BiNO2F6 [No. 65] was studied in r2SCAN-L, where its calculated band gap equals 3.34 eV. Within HSE, TaVMoRu [No. 216] is found to have a calculated band gap of 0.00 eV.